cubic perovskite rubidium lead trichloride (space group Pm-3m) by MACE-MPA-0 (machine-learned potential) -> relative energy vs. the R-3c polymorph 34.26 meV per atom